When Sr$_{2}$RuH$_{5}$ (I4mm) is calculated with r²SCAN, the energy of formation is -0.58 eV/atom.
We ran r2SCAN+rVV10 on Rb$_{8}$Ge$_{3}$S$_{8}$ (Cm) and found that its energy of formation is -1.09 eV/atom.